[GGA-PBEsol] VMoSi2Ge2 (Cm, #8): formation enthalpy = -0.37 eV/atom
[PET-OMat-S+D3(BJ) (machine-learned potential)] LaMoN3 (Pmc21, #26) (remark: doubtful: it relaxed to a cell whose proportions differ from the given one's by over 8%): mean atomic volume = 12.9 Å3/atom
[GGA-PBEsol] Na3SbS4 (P-43m, #215): ν_H = 0.380, speed of sound (longitudinal, polycrystalline) = 3.717 km/s, S-wave velocity of the polycrystalline material = 1.635 km/s, Debye temperature derived from elastic moduli = 179.9 K
[LDA] In2Ga2As3Sb (P3m1, #156), (0001) plane strained biaxially by -1%: mean atomic volume = 25.9 Å3/atom
[MS-B86bl] Hf3SSe2Te3 (P3m1, #156): D(E) averaged from about 0.2 eV below to about 0.2 eV above E_F = 0.184 states/eV per atom
[SevenNet-l3i5 (machine-learned potential)] Ag4Al (Immm, #71): lowest optical phonon frequency at Γ (imaginary shown as negative) = 46.09 cm-1
[LDA] Ti6Ga2BC (C2/m, #12) (remark: doubtful: it includes the strain energy of another functional's geometry): formation enthalpy = -0.58 eV/atom
[r²SCAN] Ge7C (Cm), on the lattice of Si7C: average distance from each atom to its closest neighbor = 2.152 Å, average distance from the Ge site to the atoms in its nearest-neighbour shell = 2.269 Å
[GGA-PBEsol] GaAl2As2Sb (P3m1, #156): theoretical band gap = 0.00 eV
[GGA-PBEsol] SrLiBi (P63/mmc, #194): electron effective mass m* = 0.33 m_0
[GGA-PBEsol] CaZnOSe (P63mc, #186): mean atomic volume = 18.3 Å3/atom
[HSE] MgHg2Zn2Te5 (R3m, #160): theoretical band gap = 1.05 eV
[GGA-PBEsol] CsSr2SbO (P4/mmm, #123): formation enthalpy = -1.36 eV/atom
[GGA-PBEsol] YLuNi2Sb2 (P-4m2, #115): Tr(κ_L)/3 at 300 K = 6.649 W m⁻¹ K⁻¹, κ_L perpendicular to c at 300 K = 6.771 W m⁻¹ K⁻¹, lattice contribution to the c-axis thermal conductivity at 300 K = 6.404 W m⁻¹ K⁻¹, isotropic average of the lattice thermal conductivity tensor at 300 K in the absence of isotopic disorder = 6.747 W m⁻¹ K⁻¹
[PET-OMat-S (machine-learned potential)] Ba2MgSeO6 (Fm-3m, #225): speed of sound (longitudinal, polycrystalline) = 5.979 km/s, S-wave velocity of the polycrystalline material = 3.409 km/s, Debye temperature derived from elastic moduli = 477.6 K
[r²SCAN] BeZn3Te4 (P-43m, #215), (111) plane strained biaxially by -0.75%: E_strained − E_unstrained = 1.090 meV/atom, mean in-plane normal stress in the tension-positive convention = -0.874 GPa